| Formula | Space group | Functional | ⟨d⟩ from the Hf site to its 2 NNs [Å] |
|---|---|---|---|
| HfSi4C3Ge2 | Cm | r²SCAN | 2.149 |